DFT results

trimethyl(pyrrolidino)silane adsorbed on amorphous Si2N2O with 1.7 NH2, 3.4 OH and 3.4 NH per nm², molecular adsorption, coverage 0.85 nm⁻² / r2SCAN+rVV10 (remark: one small patch, and a learned potential made the glass; the surface is metastable, as it has a lower form) / E_def,surf: 0.04 eV / adsorbate strain energy (distortion/interaction analysis): 0.04 eV / adsorbate-surface interaction energy E_int at the adsorbed geometry: -0.97 eV / adsorption energy contribution from nonlocal vdW correlation: -0.51 eV
CO adsorbed on bare cubic TaN(100), distorted, coverage 0.65 per nm², intact / r2SCAN+rVV10 (remark: the thin slab distorts; the surface is metastable, as it has a lower form; at best metastable, as a reacted form is lower in r2SCAN+rVV10; a bond of the surface opens) / E_def,surf: 3.97 eV / adsorbate strain energy (distortion/interaction analysis): 0.42 eV / adsorbate-surface interaction energy E_int at the adsorbed geometry: -7.01 eV / adsorption energy contribution from nonlocal vdW correlation: -0.26 eV / ΔZPE_ads: 0.13 eV / largest harmonic wavenumber of the adsorbed species: 2200 cm⁻¹
iPrOH adsorbed on bare NiAl(110), molecular adsorption, coverage 1.08 nm⁻² / r2SCAN+rVV10 / E_def,surf: 0.07 eV / adsorbate strain energy (distortion/interaction analysis): 0.11 eV / adsorbate-surface interaction energy E_int at the adsorbed geometry: -1.12 eV / adsorption energy contribution from nonlocal vdW correlation: -0.29 eV
SiF2 adsorbed on Ru(0001), with a quarter layer of O in hcp hollows (2×2), coverage 0.99 per nm², intact / r2SCAN+rVV10 (remark: a bond of the surface opens) / E_def,surf: 1.41 eV / adsorbate strain energy (distortion/interaction analysis): 0.01 eV / adsorbate-surface interaction energy E_int at the adsorbed geometry: -4.72 eV / adsorption energy contribution from nonlocal vdW correlation: -0.27 eV / ΔZPE_ads: 0.08 eV / largest harmonic wavenumber of the adsorbed species: 893 cm⁻¹
HNMe2 adsorbed on Si(100)-(2×1), with one OH and one H on each dimer, and every OH on the same side of the row, molecular adsorption, coverage 0.85 nm⁻² / r2SCAN+rVV10 / E_def,surf: 0.22 eV / adsorbate strain energy (distortion/interaction analysis): 0.01 eV / adsorbate-surface interaction energy E_int at the adsorbed geometry: -1.07 eV / adsorption energy contribution from nonlocal vdW correlation: -0.19 eV
RuCp2 adsorbed on amorphous HfO2 with 6.7 OH per nm², molecular adsorption, coverage 0.84 nm⁻² / r2SCAN+rVV10 (remark: one small patch, and a learned potential made the glass) / E_def,surf: 0.05 eV / adsorbate strain energy (distortion/interaction analysis): 0.03 eV / adsorbate-surface interaction energy E_int at the adsorbed geometry: -1.12 eV / adsorption energy contribution from nonlocal vdW correlation: -0.59 eV
B2H6 adsorbed on H-terminated 4H-SiC(0001), with one H on each top Si atom, molecular adsorption, coverage 1.02 nm⁻² / r2SCAN+rVV10 / E_def,surf: 0.00 eV / adsorbate strain energy (distortion/interaction analysis): 0.00 eV / adsorbate-surface interaction energy E_int at the adsorbed geometry: -0.16 eV / adsorption energy contribution from nonlocal vdW correlation: -0.13 eV
BCl3 on the bare In0.5Ga0.5As(110) surface, molecular adsorption, coverage 0.69 nm⁻² / r2SCAN+rVV10 (remark: the alloy is an ordered stand-in) / E_def,surf: 0.43 eV / adsorbate strain energy (distortion/interaction analysis): 1.79 eV / adsorbate-surface interaction energy E_int at the adsorbed geometry: -3.44 eV / adsorption energy contribution from nonlocal vdW correlation: -0.35 eV / ΔZPE_ads: 0.00 eV / largest harmonic wavenumber of the adsorbed species: 736 cm⁻¹
Sn(NMe2)4 adsorbed on TiN(111), with a full layer of O in the places of the next N, molecular adsorption, coverage 1.08 nm⁻² / r2SCAN+rVV10 (remark: an idealized termination; a bond of the surface opens) / E_def,surf: 1.75 eV / adsorbate strain energy (distortion/interaction analysis): 0.75 eV / adsorbate-surface interaction energy E_int at the adsorbed geometry: -4.20 eV / adsorption energy contribution from nonlocal vdW correlation: -0.77 eV
AlMe3 adsorbed on hydroxylated tetragonal SrTiO3(001), SrO-ended, with 3.3 OH that bridge two Sr and 3.3 lattice OH per nm², molecular adsorption, coverage 0.83 nm⁻² / r2SCAN+rVV10 (remark: the real surface's reconstruction is left out; the surface is metastable, as it has a lower form; a bond of the surface opens) / E_def,surf: 0.53 eV / adsorbate strain energy (distortion/interaction analysis): 0.76 eV / adsorbate-surface interaction energy E_int at the adsorbed geometry: -3.92 eV / adsorption energy contribution from nonlocal vdW correlation: -0.46 eV
AlMe3 adsorbed on a free monolayer of h-BN, coverage 0.74 per nm², intact / r2SCAN+rVV10 / E_def,surf: 0.14 eV / adsorbate strain energy (distortion/interaction analysis): 0.17 eV / adsorbate-surface interaction energy E_int at the adsorbed geometry: -0.90 eV / adsorption energy contribution from nonlocal vdW correlation: -0.31 eV
AlMe3 adsorbed on α-quartz SiO2(0001) with 9.7 geminal silanols per nm², molecular adsorption, coverage 0.70 nm⁻² / r2SCAN+rVV10 / E_def,surf: 0.35 eV / adsorbate strain energy (distortion/interaction analysis): 0.29 eV / adsorbate-surface interaction energy E_int at the adsorbed geometry: -1.69 eV / adsorption energy contribution from nonlocal vdW correlation: -0.32 eV
BF3 on θ = 0.5 ML O (threefold hollows, 2×1) on W(110), molecular adsorption, coverage 0.88 nm⁻² / r2SCAN+rVV10 / E_def,surf: 0.28 eV / adsorbate strain energy (distortion/interaction analysis): 1.60 eV / adsorbate-surface interaction energy E_int at the adsorbed geometry: -2.62 eV / adsorption energy contribution from nonlocal vdW correlation: -0.27 eV / ΔZPE_ads: 0.02 eV / largest harmonic wavenumber of the adsorbed species: 1325 cm⁻¹
NO adsorbate on a bare m-ZrO2(-111) slab, molecular adsorption, coverage 0.75 nm⁻² / r2SCAN+rVV10 / E_def,surf: 0.03 eV / adsorbate strain energy (distortion/interaction analysis): 0.00 eV / adsorbate-surface interaction energy E_int at the adsorbed geometry: -0.57 eV / adsorption energy contribution from nonlocal vdW correlation: -0.14 eV / ΔZPE_ads: 0.04 eV / largest harmonic wavenumber of the adsorbed species: 1947 cm⁻¹
pyridine adsorbed on bare RuAl(110), molecular adsorption, coverage 1.00 nm⁻² / r2SCAN+rVV10 / E_def,surf: 0.58 eV / adsorbate strain energy (distortion/interaction analysis): 1.77 eV / adsorbate-surface interaction energy E_int at the adsorbed geometry: -4.53 eV / adsorption energy contribution from nonlocal vdW correlation: -0.61 eV
AlMe2Cl adsorbed on amorphous Al2O3 with 7.2 F per nm², coverage 0.90 per nm², intact / r2SCAN+rVV10 (remark: one small patch, and a learned potential made the glass; the surface is metastable, as it has a lower form; a bond of the surface opens) / E_def,surf: 1.15 eV / adsorbate strain energy (distortion/interaction analysis): 0.72 eV / adsorbate-surface interaction energy E_int at the adsorbed geometry: -3.82 eV / adsorption energy contribution from nonlocal vdW correlation: -0.27 eV
SiH2(NMe2)2 adsorbed on bare Ir(111), molecular adsorption, coverage 0.98 nm⁻² / r2SCAN+rVV10 (remark: at best metastable, as a reacted form is lower in r2SCAN+rVV10) / E_def,surf: 0.01 eV / adsorbate strain energy (distortion/interaction analysis): 0.18 eV / adsorbate-surface interaction energy E_int at the adsorbed geometry: -1.41 eV / adsorption energy contribution from nonlocal vdW correlation: -0.71 eV
BuPO3H2 adsorbed on bare Mo(110), coverage 0.65 per nm², intact / r2SCAN+rVV10 / E_def,surf: 0.11 eV / adsorbate strain energy (distortion/interaction analysis): 0.37 eV / adsorbate-surface interaction energy E_int at the adsorbed geometry: -2.53 eV / adsorption energy contribution from nonlocal vdW correlation: -0.63 eV
XeF2 adsorbed on a free monolayer of WSe2, coverage 0.66 per nm², intact / r2SCAN+rVV10 / E_def,surf: 0.00 eV / adsorbate strain energy (distortion/interaction analysis): 0.00 eV / adsorbate-surface interaction energy E_int at the adsorbed geometry: -0.28 eV / adsorption energy contribution from nonlocal vdW correlation: -0.19 eV / ΔZPE_ads: 0.01 eV / largest harmonic wavenumber of the adsorbed species: 535 cm⁻¹
ClF3 adsorbed on hydroxylated rutile SnO2(110), with 4.7 terminal OH and 4.7 bridging OH per nm², coverage 0.78 per nm², intact / r2SCAN+rVV10 (remark: a bond of the surface opens) / E_def,surf: 0.87 eV / adsorbate strain energy (distortion/interaction analysis): 0.52 eV / adsorbate-surface interaction energy E_int at the adsorbed geometry: -2.35 eV / adsorption energy contribution from nonlocal vdW correlation: -0.24 eV / ΔZPE_ads: 0.02 eV / largest harmonic wavenumber of the adsorbed species: 620 cm⁻¹
AlMe2(OiPr) adsorbed on Si0.5Ge0.5(100)-(2×1), with one H on each dimer atom, molecular adsorption, coverage 0.82 nm⁻² / r2SCAN+rVV10 (remark: one random arrangement of the alloy; at best metastable, as a reacted form is lower in r2SCAN+rVV10) / E_def,surf: 0.02 eV / adsorbate strain energy (distortion/interaction analysis): 0.06 eV / adsorbate-surface interaction energy E_int at the adsorbed geometry: -0.67 eV / adsorption energy contribution from nonlocal vdW correlation: -0.38 eV
HfCp2Cl2 adsorbed on amorphous Si3N4 with 4.3 NH2 and 4.3 NH per nm², molecular adsorption, coverage 0.86 nm⁻² / r2SCAN+rVV10 (remark: one small patch, and a learned potential made the glass; the surface is metastable, as it has a lower form) / E_def,surf: 0.10 eV / adsorbate strain energy (distortion/interaction analysis): 0.03 eV / adsorbate-surface interaction energy E_int at the adsorbed geometry: -1.04 eV / adsorption energy contribution from nonlocal vdW correlation: -0.52 eV
ZrCl4 on unpassivated, bare Al(111), molecular adsorption, coverage 0.91 nm⁻² / r2SCAN+rVV10 / E_def,surf: 0.26 eV / adsorbate strain energy (distortion/interaction analysis): 2.47 eV / adsorbate-surface interaction energy E_int at the adsorbed geometry: -3.80 eV / adsorption energy contribution from nonlocal vdW correlation: -0.46 eV / ΔZPE_ads: 0.01 eV / largest harmonic wavenumber of the adsorbed species: 356 cm⁻¹
MeOH adsorbed on hydroxylated wurtzite ZnO(0001), with 5.6 bridging OH per nm², molecular adsorption, coverage 0.92 nm⁻² / r2SCAN+rVV10 (remark: the slab has an unscreened polarization field; a bond of the surface opens) / E_def,surf: 0.49 eV / adsorbate strain energy (distortion/interaction analysis): 0.24 eV / adsorbate-surface interaction energy E_int at the adsorbed geometry: -2.04 eV / adsorption energy contribution from nonlocal vdW correlation: -0.18 eV / ΔZPE_ads: 0.02 eV / largest harmonic wavenumber of the adsorbed species: 3062 cm⁻¹